First-principles data

With r2SCAN, we obtain for Mo on Al's site in luzonite Ga3AlAs4 (space group P-43m) (an ordered alloy) (remark: this charge state isn't settled) a shortest Mo–As separation, defect charge 0 of 2.46 angstrom and a Mo dopant offset from the lattice site at q = 0 of 0.01 angstrom.